Relaxed structures from a DFT study of TiI4 adsorbed on Si-terminated C54-TiSi2(111) precovered with 5.9 I per nm²

They can include metastable forms and reference structures, such as a clean host or a free molecule. Learned potentials proposed many of the starting structures, and made any amorphous part.

A slab (I12Si48Ti25), relaxed in rev-vdW-DF2 with the first 30 atoms held:
85
Lattice="11.8869 0 0 -3.2621 11.4608 0 0 0 27.5" pbc="T T F"
Si 0.07 2.651 6
Si 6.014 2.651 6
Si 2.945 6.471 6
Si 8.889 6.471 6
Si -0.123 10.292 6
Si 5.82 10.292 6
Si 3.042 1.896 6.934
Si 8.986 1.896 6.934
Si -0.026 5.716 6.934
Si 5.917 5.716 6.934
Si 2.849 9.536 6.934
Si 8.792 9.536 6.934
Ti 5.072 0.384 7.256
Ti 11.016 0.384 7.256
Ti 2.004 4.204 7.256
Ti 7.947 4.204 7.256
Ti -1.065 8.024 7.256
Ti 4.879 8.024 7.256
Ti -0.968 3.448 8.19
Ti 4.975 3.448 8.19
Ti 1.907 7.269 8.19
Ti 7.85 7.269 8.19
Ti -1.162 11.089 8.19
Ti 4.782 11.089 8.19
Si 1.062 1.936 8.512
Si 7.005 1.936 8.512
Si 3.937 5.757 8.512
Si 9.88 5.757 8.512
Si 0.868 9.577 8.512
Si 6.812 9.577 8.512
Si 3.962 1.219 9.426
Si 9.922 1.215 9.437
Si 0.897 5.036 9.444
Si 6.841 5.027 9.439
Si -2.161 8.868 9.432
Si 3.787 8.853 9.443
Si 2.926 3.462 9.724
Si 8.825 3.463 9.708
Si -0.186 7.302 9.718
Si 5.795 7.269 9.734
Si 2.682 11.116 9.708
Si 8.673 11.1 9.723
Si -0.026 2.73 10.503
Si 2.858 6.533 10.502
Si 8.757 6.491 10.502
Si 5.742 10.358 10.499
Si 5.924 2.649 10.641
Si -0.201 10.313 10.639
Ti 1.968 1.144 11.097
Ti 7.982 1.158 11.094
Ti -1.074 4.999 11.102
Ti 4.856 4.956 11.109
Ti 1.832 8.8 11.086
Ti 7.733 8.775 11.102
Ti 4.969 0.381 11.975
Ti 10.929 0.414 11.963
Ti 1.911 4.237 11.958
Ti 7.819 4.165 11.971
Ti 4.809 8.047 11.98
Ti -1.11 8.079 11.999
Si 3.853 2.651 12.157
Si 9.851 2.708 12.232
Si 0.841 6.519 12.211
Si 6.72 6.479 12.213
Si -2.268 10.307 12.154
Si 3.714 10.337 12.202
Si 0.318 2.434 12.85
Si 3.203 6.252 12.847
Si 9.016 6.433 12.848
Si 6.072 10.081 12.843
Si -0.237 10.738 13.244
Si 5.881 3.054 13.251
I 0.104 7.62 14.598
I 3.013 11.428 14.575
I 9.076 3.706 14.656
I 1.436 3.667 14.831
I 7.247 11.256 14.844
I 4.248 7.501 14.875
I 5.312 3.597 15.693
I -0.791 11.235 15.699
I 8.081 7.438 15.976
I -0.965 5.191 18.025
Ti 8.997 6.85 18.29
I -2.06 9.005 19.366
I 7.102 5.796 19.629

A slab (I12Si48Ti25), relaxed in rev-vdW-DF2 with the first 30 atoms held:
85
Lattice="11.8869 0 0 -3.2621 11.4608 0 0 0 27.5" pbc="T T F"
Si 0.07 2.651 6
Si 6.014 2.651 6
Si 2.945 6.471 6
Si 8.889 6.471 6
Si -0.123 10.292 6
Si 5.82 10.292 6
Si 3.042 1.896 6.934
Si 8.986 1.896 6.934
Si -0.026 5.716 6.934
Si 5.917 5.716 6.934
Si 2.849 9.536 6.934
Si 8.792 9.536 6.934
Ti 5.072 0.384 7.256
Ti 11.016 0.384 7.256
Ti 2.004 4.204 7.256
Ti 7.947 4.204 7.256
Ti -1.065 8.024 7.256
Ti 4.879 8.024 7.256
Ti -0.968 3.448 8.19
Ti 4.975 3.448 8.19
Ti 1.907 7.269 8.19
Ti 7.85 7.269 8.19
Ti -1.162 11.089 8.19
Ti 4.782 11.089 8.19
Si 1.062 1.936 8.512
Si 7.005 1.936 8.512
Si 3.937 5.757 8.512
Si 9.88 5.757 8.512
Si 0.868 9.577 8.512
Si 6.812 9.577 8.512
Si 3.962 1.219 9.426
Si 9.922 1.215 9.437
Si 0.897 5.036 9.444
Si 6.841 5.027 9.439
Si -2.161 8.868 9.432
Si 3.787 8.853 9.443
Si 2.926 3.462 9.724
Si 8.824 3.463 9.708
Si -0.186 7.302 9.718
Si 5.795 7.269 9.734
Si 2.682 11.116 9.708
Si 8.673 11.101 9.723
Si -0.026 2.73 10.503
Si 2.858 6.533 10.502
Si 8.757 6.492 10.502
Si 5.742 10.358 10.499
Si 5.924 2.649 10.64
Si -0.201 10.313 10.639
Ti 1.967 1.144 11.097
Ti 7.982 1.158 11.095
Ti -1.074 4.999 11.102
Ti 4.856 4.956 11.109
Ti 1.833 8.8 11.086
Ti 7.732 8.776 11.102
Ti 4.968 0.381 11.976
Ti 10.929 0.414 11.963
Ti 1.911 4.237 11.958
Ti 7.819 4.165 11.972
Ti 4.808 8.047 11.98
Ti -1.11 8.08 11.999
Si 3.852 2.651 12.157
Si 9.851 2.709 12.232
Si 0.841 6.519 12.211
Si 6.72 6.48 12.213
Si -2.269 10.307 12.154
Si 3.714 10.337 12.203
Si 0.317 2.435 12.849
Si 3.203 6.252 12.847
Si 9.017 6.432 12.848
Si 6.072 10.082 12.843
Si -0.238 10.739 13.246
Si 5.881 3.053 13.25
I 0.106 7.622 14.596
I 3.011 11.426 14.576
I 9.077 3.709 14.657
I 1.436 3.666 14.832
I 7.244 11.26 14.844
I 4.248 7.5 14.875
I 5.312 3.596 15.692
I -0.793 11.233 15.702
I 8.083 7.45 15.966
I -0.965 5.214 18.029
Ti 8.966 6.838 18.287
I -2.147 8.99 19.41
I 7.063 5.731 19.571

A slab (I12Si48Ti25), relaxed in rev-vdW-DF2 with the first 30 atoms held:
85
Lattice="11.8869 0 0 -3.2621 11.4608 0 0 0 27.5" pbc="T T F"
Si 0.07 2.651 6
Si 6.014 2.651 6
Si 2.945 6.471 6
Si 8.889 6.471 6
Si -0.123 10.292 6
Si 5.82 10.292 6
Si 3.042 1.896 6.934
Si 8.986 1.896 6.934
Si -0.026 5.716 6.934
Si 5.917 5.716 6.934
Si 2.849 9.536 6.934
Si 8.792 9.536 6.934
Ti 5.072 0.384 7.256
Ti 11.016 0.384 7.256
Ti 2.004 4.204 7.256
Ti 7.947 4.204 7.256
Ti -1.065 8.024 7.256
Ti 4.879 8.024 7.256
Ti -0.968 3.448 8.19
Ti 4.975 3.448 8.19
Ti 1.907 7.269 8.19
Ti 7.85 7.269 8.19
Ti -1.162 11.089 8.19
Ti 4.782 11.089 8.19
Si 1.062 1.936 8.512
Si 7.005 1.936 8.512
Si 3.937 5.757 8.512
Si 9.88 5.757 8.512
Si 0.868 9.577 8.512
Si 6.812 9.577 8.512
Si 3.968 1.207 9.439
Si 9.91 1.216 9.444
Si 0.912 5.032 9.443
Si 6.851 5.049 9.432
Si -2.175 8.859 9.427
Si 3.785 8.856 9.437
Si 2.92 3.449 9.732
Si 8.826 3.482 9.719
Si -0.193 7.295 9.709
Si 5.798 7.281 9.724
Si 2.688 11.104 9.707
Si 8.676 11.102 9.725
Si -0.016 2.711 10.502
Si 5.883 2.673 10.502
Si 2.866 6.54 10.499
Si 5.725 10.373 10.505
Si 8.811 6.491 10.64
Si -0.215 10.288 10.635
Ti 1.983 1.133 11.109
Ti 7.938 1.181 11.101
Ti -1.041 4.979 11.086
Ti 4.856 4.956 11.101
Ti 1.843 8.8 11.096
Ti 7.718 8.784 11.098
Ti 4.944 0.344 11.966
Ti 10.925 0.417 11.96
Ti 1.936 4.226 11.979
Ti 7.902 4.258 12.002
Ti -1.169 8.021 11.977
Ti 4.79 8.057 11.964
Si 3.848 2.658 12.212
Si 9.855 2.7 12.214
Si 0.839 6.515 12.207
Si 6.741 6.485 12.154
Si -2.285 10.291 12.158
Si 3.717 10.353 12.227
Si 0.33 2.434 12.849
Si 6.144 2.604 12.846
Si 3.198 6.258 12.842
Si 6.071 10.073 12.853
Si 8.769 6.921 13.248
Si -0.246 10.671 13.242
I 9.124 3.8 14.604
I 0.125 7.585 14.581
I 2.95 11.375 14.653
I 4.344 7.463 14.842
I 7.176 11.31 14.837
I 1.407 3.664 14.873
I 8.208 7.417 15.701
I -0.814 11.214 15.682
I 5.306 3.733 15.986
Ti 5.117 2.89 18.389
I 6.366 0.671 18.572
I 2.637 2.594 18.918
I 6.17 4.644 19.909

A slab (I12Si48Ti25), relaxed in rev-vdW-DF2 with the first 30 atoms held:
85
Lattice="11.8869 0 0 -3.2621 11.4608 0 0 0 27.5" pbc="T T F"
Si 0.07 2.651 6
Si 6.014 2.651 6
Si 2.945 6.471 6
Si 8.889 6.471 6
Si -0.123 10.292 6
Si 5.82 10.292 6
Si 3.042 1.896 6.934
Si 8.986 1.896 6.934
Si -0.026 5.716 6.934
Si 5.917 5.716 6.934
Si 2.849 9.536 6.934
Si 8.792 9.536 6.934
Ti 5.072 0.384 7.256
Ti 11.016 0.384 7.256
Ti 2.004 4.204 7.256
Ti 7.947 4.204 7.256
Ti -1.065 8.024 7.256
Ti 4.879 8.024 7.256
Ti -0.968 3.448 8.19
Ti 4.975 3.448 8.19
Ti 1.907 7.269 8.19
Ti 7.85 7.269 8.19
Ti -1.162 11.089 8.19
Ti 4.782 11.089 8.19
Si 1.062 1.936 8.512
Si 7.005 1.936 8.512
Si 3.937 5.757 8.512
Si 9.88 5.757 8.512
Si 0.868 9.577 8.512
Si 6.812 9.577 8.512
Si 3.967 1.207 9.439
Si 9.909 1.216 9.444
Si 0.912 5.032 9.443
Si 6.851 5.048 9.432
Si -2.175 8.86 9.426
Si 3.785 8.856 9.437
Si 2.92 3.449 9.734
Si 8.826 3.482 9.718
Si -0.193 7.296 9.708
Si 5.798 7.28 9.723
Si 2.687 11.104 9.708
Si 8.676 11.102 9.724
Si -0.017 2.713 10.502
Si 5.882 2.671 10.503
Si 2.867 6.538 10.499
Si 5.724 10.371 10.503
Si 8.811 6.493 10.639
Si -0.213 10.29 10.64
Ti 1.981 1.135 11.109
Ti 7.938 1.179 11.102
Ti -1.042 4.98 11.086
Ti 4.858 4.955 11.102
Ti 1.845 8.799 11.094
Ti 7.717 8.785 11.097
Ti 4.944 0.344 11.972
Ti 10.923 0.417 11.958
Ti 1.934 4.227 11.98
Ti 7.902 4.259 11.999
Ti -1.168 8.022 11.976
Ti 4.792 8.054 11.963
Si 3.845 2.659 12.213
Si 9.853 2.699 12.211
Si 0.839 6.516 12.202
Si 6.743 6.486 12.154
Si -2.285 10.292 12.157
Si 3.714 10.349 12.232
Si 0.328 2.432 12.847
Si 6.141 2.612 12.848
Si 3.197 6.261 12.843
Si 6.067 10.075 12.85
Si 8.774 6.919 13.245
Si -0.256 10.693 13.25
I 9.116 3.801 14.598
I 0.136 7.605 14.576
I 2.94 11.349 14.656
I 4.37 7.437 14.844
I 7.186 11.307 14.832
I 1.373 3.679 14.875
I 8.22 7.414 15.7
I -0.825 11.236 15.692
I 5.207 3.622 15.975
I 8.049 1.381 18.029
Ti 6.111 3.026 18.291
I 6.919 5.181 19.386
I 4.214 1.95 19.61

A slab (I12Si48Ti25), relaxed in rev-vdW-DF2 with the first 30 atoms held:
85
Lattice="11.8869 0 0 -3.2621 11.4608 0 0 0 27.5" pbc="T T F"
Si 0.07 2.651 6
Si 6.014 2.651 6
Si 2.945 6.471 6
Si 8.889 6.471 6
Si -0.123 10.292 6
Si 5.82 10.292 6
Si 3.042 1.896 6.934
Si 8.986 1.896 6.934
Si -0.026 5.716 6.934
Si 5.917 5.716 6.934
Si 2.849 9.536 6.934
Si 8.792 9.536 6.934
Ti 5.072 0.384 7.256
Ti 11.016 0.384 7.256
Ti 2.004 4.204 7.256
Ti 7.947 4.204 7.256
Ti -1.065 8.024 7.256
Ti 4.879 8.024 7.256
Ti -0.968 3.448 8.19
Ti 4.975 3.448 8.19
Ti 1.907 7.269 8.19
Ti 7.85 7.269 8.19
Ti -1.162 11.089 8.19
Ti 4.782 11.089 8.19
Si 1.062 1.936 8.512
Si 7.005 1.936 8.512
Si 3.937 5.757 8.512
Si 9.88 5.757 8.512
Si 0.868 9.577 8.512
Si 6.812 9.577 8.512
Si 3.967 1.207 9.439
Si 9.909 1.216 9.444
Si 0.912 5.032 9.443
Si 6.851 5.048 9.433
Si -2.175 8.86 9.427
Si 3.785 8.855 9.437
Si 2.92 3.449 9.734
Si 8.826 3.482 9.718
Si -0.193 7.296 9.708
Si 5.798 7.28 9.723
Si 2.687 11.104 9.708
Si 8.676 11.102 9.724
Si -0.017 2.713 10.502
Si 5.883 2.672 10.503
Si 2.867 6.538 10.499
Si 5.723 10.371 10.503
Si 8.811 6.492 10.639
Si -0.213 10.289 10.64
Ti 1.982 1.135 11.109
Ti 7.938 1.178 11.102
Ti -1.042 4.98 11.085
Ti 4.857 4.955 11.102
Ti 1.845 8.798 11.095
Ti 7.717 8.784 11.097
Ti 4.944 0.344 11.972
Ti 10.923 0.416 11.958
Ti 1.934 4.226 11.981
Ti 7.901 4.259 11.998
Ti -1.169 8.021 11.977
Ti 4.791 8.055 11.963
Si 3.846 2.659 12.212
Si 9.853 2.698 12.21
Si 0.838 6.516 12.203
Si 6.743 6.486 12.154
Si -2.285 10.291 12.157
Si 3.714 10.35 12.231
Si 0.328 2.43 12.847
Si 6.142 2.61 12.848
Si 3.196 6.261 12.843
Si 6.067 10.075 12.85
Si 8.772 6.92 13.247
Si -0.255 10.689 13.249
I 9.12 3.802 14.595
I 0.133 7.602 14.577
I 2.941 11.351 14.658
I 4.365 7.443 14.844
I 7.186 11.306 14.832
I 1.375 3.677 14.875
I 8.217 7.41 15.703
I -0.824 11.234 15.691
I 5.213 3.639 15.954
I 8.045 1.412 18.034
Ti 6.056 2.998 18.281
I 4.144 1.836 19.503
I 6.77 5.142 19.458

A slab (I12Si48Ti25), relaxed in rev-vdW-DF2 with the first 30 atoms held:
85
Lattice="11.8869 0 0 -3.2621 11.4608 0 0 0 27.5" pbc="T T F"
Si 0.07 2.651 6
Si 6.014 2.651 6
Si 2.945 6.471 6
Si 8.889 6.471 6
Si -0.123 10.292 6
Si 5.82 10.292 6
Si 3.042 1.896 6.934
Si 8.986 1.896 6.934
Si -0.026 5.716 6.934
Si 5.917 5.716 6.934
Si 2.849 9.536 6.934
Si 8.792 9.536 6.934
Ti 5.072 0.384 7.256
Ti 11.016 0.384 7.256
Ti 2.004 4.204 7.256
Ti 7.947 4.204 7.256
Ti -1.065 8.024 7.256
Ti 4.879 8.024 7.256
Ti -0.968 3.448 8.19
Ti 4.975 3.448 8.19
Ti 1.907 7.269 8.19
Ti 7.85 7.269 8.19
Ti -1.162 11.089 8.19
Ti 4.782 11.089 8.19
Si 1.062 1.936 8.512
Si 7.005 1.936 8.512
Si 3.937 5.757 8.512
Si 9.88 5.757 8.512
Si 0.868 9.577 8.512
Si 6.812 9.577 8.512
Si 0.899 5.039 9.428
Si 6.85 5.065 9.426
Si -2.175 8.862 9.434
Si 3.772 8.857 9.427
Si 3.977 1.21 9.46
Si 9.925 1.226 9.453
Si 2.898 3.456 9.709
Si 8.822 3.49 9.73
Si -0.191 7.298 9.724
Si 5.792 7.303 9.725
Si 2.7 11.113 9.701
Si 8.674 11.108 9.718
Si -0.016 2.681 10.482
Si 5.921 2.724 10.509
Si 2.849 6.527 10.481
Si 5.728 10.378 10.514
Si -0.219 10.291 10.627
Si 8.823 6.489 10.652
Ti 1.989 1.131 11.12
Ti 7.931 1.187 11.084
Ti -1.019 4.957 11.114
Ti 4.862 4.979 11.09
Ti 1.839 8.792 11.113
Ti 7.716 8.796 11.106
Ti 10.92 0.428 11.941
Ti 4.955 0.323 11.979
Ti 1.958 4.221 11.958
Ti 7.843 4.26 12.007
Ti -1.171 8.017 11.997
Ti 4.788 8.074 11.975
Si 6.732 6.505 12.139
Si 3.743 10.367 12.136
Si -2.281 10.306 12.162
Si 3.889 2.656 12.271
Si 9.763 2.687 12.263
Si 0.829 6.503 12.258
Si 0.22 2.614 12.815
Si 3.162 6.309 12.823
Si 6.209 2.491 12.895
Si 6.058 10.098 12.874
Si -0.214 10.587 13.244
Si 8.744 6.938 13.251
I 9.016 3.79 14.626
I 0.022 7.369 14.647
I 2.924 3.525 14.723
I 6.148 0.477 14.78
I 7.201 11.338 14.814
I 4.307 7.507 14.855
I 8.148 7.459 15.688
I -0.838 11.014 15.694
I -0.114 2.602 17.48
I 8.489 0.186 18.334
I 8.14 4.322 18.571
Ti 9.7 2.346 18.962
I 10.406 2.263 21.406

A slab (I8Si48Ti24), relaxed in rev-vdW-DF2 with the first 30 atoms held:
80
Lattice="11.8869 0 0 -3.2621 11.4608 0 0 0 27.5" pbc="T T F"
Si 0.07 2.651 6
Si 6.014 2.651 6
Si 2.945 6.471 6
Si 8.889 6.471 6
Si -0.123 10.292 6
Si 5.82 10.292 6
Si 3.042 1.896 6.934
Si 8.986 1.896 6.934
Si -0.026 5.716 6.934
Si 5.917 5.716 6.934
Si 2.849 9.536 6.934
Si 8.792 9.536 6.934
Ti 5.072 0.384 7.256
Ti 11.016 0.384 7.256
Ti 2.004 4.204 7.256
Ti 7.947 4.204 7.256
Ti -1.065 8.024 7.256
Ti 4.879 8.024 7.256
Ti -0.968 3.448 8.19
Ti 4.975 3.448 8.19
Ti 1.907 7.269 8.19
Ti 7.85 7.269 8.19
Ti -1.162 11.089 8.19
Ti 4.782 11.089 8.19
Si 1.062 1.936 8.512
Si 7.005 1.936 8.512
Si 3.937 5.757 8.512
Si 9.88 5.757 8.512
Si 0.868 9.577 8.512
Si 6.812 9.577 8.512
Si 3.968 1.207 9.441
Si 9.907 1.215 9.445
Si 0.91 5.031 9.441
Si 6.851 5.05 9.431
Si -2.174 8.861 9.427
Si 3.782 8.857 9.436
Si 2.917 3.448 9.725
Si 8.827 3.483 9.724
Si -0.192 7.296 9.708
Si 5.795 7.283 9.722
Si 2.69 11.106 9.71
Si 8.675 11.103 9.726
Si -0.023 2.701 10.497
Si 5.886 2.68 10.505
Si 2.862 6.537 10.494
Si 5.72 10.37 10.507
Si 8.814 6.491 10.639
Si -0.214 10.289 10.635
Ti 1.982 1.133 11.114
Ti 7.937 1.18 11.104
Ti -1.037 4.973 11.093
Ti 4.853 4.96 11.095
Ti 1.847 8.799 11.102
Ti 7.716 8.786 11.096
Ti 4.942 0.338 11.973
Ti 10.926 0.423 11.961
Ti 1.94 4.228 11.968
Ti 7.896 4.259 12.011
Ti -1.166 8.023 11.975
Ti 4.792 8.054 11.967
Si 6.748 6.49 12.144
Si 3.856 2.663 12.201
Si 9.847 2.705 12.227
Si 0.835 6.511 12.205
Si -2.288 10.291 12.155
Si 3.718 10.353 12.237
Si 0.316 2.47 12.848
Si 6.148 2.587 12.848
Si 3.188 6.267 12.837
Si 6.069 10.076 12.854
Si 8.775 6.923 13.243
Si -0.251 10.662 13.246
I 9.087 3.802 14.626
I 0.143 7.584 14.575
I 2.931 11.417 14.686
I 7.174 11.318 14.831
I 1.491 3.656 14.872
I 4.422 7.343 14.851
I 8.245 7.456 15.691
I -0.85 11.173 15.683
